DFT results

monoclinic BiZr2AsSe2 [Cm] by AM05 (remark: doubtful: it includes the strain energy of another functional's geometry) -> ZrAsSe–ZrBiSe mixing energy (Immm endmembers as reference) -15.86 meV per atom